a-InZnO (In:Zn = 2:1), O atom (bonded to 3 In; 2.51 Å from the defect) at an O vacancy (charge +2; the missing O was bonded to 3 In and 1 Zn; nearest metals Zn at 2.0 Å, In at 2.4 Å, In at 2.5 Å, In at 2.6 Å and In at 3.3 Å) | HSE06 on r2SCAN geometries (remark: such values missed their lab check; a learned potential made the glass; the sign means little, as η is near 1) | quadrupole coupling C_Q of ¹⁷O: 4.06 MHz
non-crystalline In–Ga–Zn oxide with [In]:[Ga]:[Zn] = 1:2:1, O atom (bonded to 2 Ga and 2 Zn; 3.38 Å from the defect) at an O vacancy holding two H (charge +2; as one H on metal and a hydroxyl; the missing O was bonded to 2 Ga and 1 Zn; nearest metals Ga at 1.7 Å, Zn at 2.1 Å, Ga at 2.9 Å, Ga at 3.1 Å and Zn at 3.3 Å) | LAK on r2SCAN geometries (remark: such values missed their lab check; a learned potential made the glass; includes a lasting rearrangement of the glass) | quadrupole coupling C_Q of ¹⁷O: 2.07 MHz
non-crystalline In–Ga–Zn oxide with [In]:[Ga]:[Zn] = 3:2:1, O atom (bonded to 3 In and 1 Ga; 3.06 Å from the defect) at an O vacancy (charge 0; the missing O was bonded to 2 In and 1 Ga; nearest metals In at 1.7 Å, In at 1.9 Å, Ga at 2.6 Å, Ga at 3.1 Å and Ga at 3.4 Å) | r2SCAN (remark: such values missed their lab check; a learned potential made the glass) | quadrupole coupling C_Q of ¹⁷O: 3.85 MHz | field-gradient asymmetry η: 0.28
amorphous In-Ga-Zn oxide (In:Ga:Zn = 1:3:2), O atom (bonded to 1 In, 1 Ga and 2 Zn; 2.85 Å from the defect) at an O vacancy holding two H (charge +2; as one H on metal and a hydroxyl; the missing O was bonded to 1 Ga and 3 Zn; nearest metals Zn at 1.8 Å, Zn at 1.9 Å, Ga at 2.2 Å, Zn at 2.9 Å and Ga at 3.3 Å) | r2SCAN (remark: such values missed their lab check; a learned potential made the glass) | quadrupole coupling C_Q of ¹⁷O: -1.48 MHz | field-gradient asymmetry η: 0.40